Formula & Symmetry & System & Functional & Remark & Result \\
\hline
gaseous CH3C(CH2)NC(CH3)NCCH2 & - & 10 Pa in 100 Pa of N2 & unimolecular rate theory on r2SCAN-D4//PBE0-D3(BJ) & the same calculation in ωB97M-V missed its lab check on main-group rates; faster routes may be missing & log10 of the upper-bound overall first-order rate of one-step unimolecular decomposition in s⁻¹ at 100 °C -11.6; log10 of the upper-bound overall first-order rate of one-step unimolecular decomposition in s⁻¹ at 200 °C -5.0; log10 of the upper-bound overall first-order rate of one-step unimolecular decomposition in s⁻¹ at 300 °C -0.6; log10 of the upper-bound overall first-order rate of one-step unimolecular decomposition in s⁻¹ at 400 °C 2.4; lower bound on decomposition temperature T$_{dec}$, defined by a total one-step unimolecular rate of 0.01 s⁻¹ 265 °C \\
pristine AlN(10$\bar{1}$0) & - & surface N atom (bonded to 3 Al, and to Al of the adsorbate; level with the adsorbate-free surface's top heavy atom; one of 2 alike) beside reacted AlMe3 (split into C2H6Al (on Al and N) and CH3 (on Al)), coverage 1.08 per nm² & r2SCAN on r2SCAN+rVV10 geometries & other products may be lower & initial-state Bader charge of N (no core hole) -2.41 e; Bader charge on N in the core-hole state, including the charge of the hole -1.77 e; max–min spread in initial-state N 1s chemical shifts among like atoms 0.23 eV \\
In3AlAs4 & P-43m & interstitial Cr, an ordered alloy & HSE06 & a lower state may be missing; spin-orbit coupling matters here, and is left out; less sure for a partly filled d or f shell; a charge may not be stable; this method missed its lab check & (+/2+) charge transition level above the VBM 0.09 eV; (+/2+) charge transition level below the CBM 0.95 eV \\
low-density a-InGaZnO$_4$ (ρ = 5.53 g/cm³) & - & O atom (bonded to 1 In, 1 Ga and 1 Zn; 2.72 Å from the defect) at an O vacancy holding one H (charge +1; as H on metal; the missing O was bonded to 1 Ga and 2 Zn; nearest metals Zn at 2.1 Å, Ga at 2.2 Å, Zn at 2.5 Å, Zn at 3.3 Å and Ga at 3.8 Å) & r2SCAN & such values missed their lab check; a learned potential made the glass; includes a lasting rearrangement of the glass & nuclear quadrupole coupling constant C_Q of ¹⁷O 4.54 MHz; EFG tensor asymmetry 0.80 \\